Calculated properties

According to SevenNet-l3i5 (machine-learned potential), MgCu5 [P-62m] has a wavenumber of the lowest-lying optical phonon at the Brillouin zone centre (negative if imaginary) of 103.3 cm⁻¹.

At the PET-OMat-S+D3(BJ) (machine-learned potential) level, AgSnSb [F-43m] shows a wavenumber of the lowest-lying optical phonon at the Brillouin zone centre (negative if imaginary) of 69.42 cm⁻¹.

According to CHGNet 0.3.0+D3(BJ) (machine-learned potential), MoKCs2BrF5 [I4mm, no. 107] ((001) in-plane biaxial strain of +3%) has a wavenumber of the lowest-lying optical phonon at the Brillouin zone centre (negative if imaginary) of 21.24 cm⁻¹.

According to MACE-MPA-0 (machine-learned potential), 8H-zinc(II) sulfide ((10-10) in-plane biaxial strain of -3.6%) has a wavenumber of the lowest-lying optical phonon at the Brillouin zone centre (negative if imaginary) of 30.35 cm⁻¹.